We ran AM05 on As substituting for Si (next to 2 Co and 2 Ni) in CoNi2Si6 (Immm) (1 in 24) (remark: doubtful: it includes the strain energy of another functional's geometry) and found that its substitution energy E<sub>sub</sub> is 1.18 eV.